Simulation summary

HSE06 with spin–orbit coupling run on Ba2CaIn2As4 (space group C2/m) finished: Seebeck coefficient α at 600 K without doping = -262 μV K⁻¹, Seebeck coefficient α at 900 K without doping = -178 μV K⁻¹